r2SCAN meta-GGA predicts that a film, in (110) orientation, of AuAg6Zn2 intermetallic (about 11 Å thick (on the ordered crystal's own axes), with In for the outermost Ag) has a density of states N(E) averaged over approximately EF ± 0.2 eV of 0.312 states/eV per atom. HSE06 hybrid DFT predicts that the (11-20) face of Ni2In3 intermetallic (space group P-3m1) (6.5 Å film) has a density of states N(E) averaged over approximately EF ± 0.2 eV of 0.362 states/eV per atom.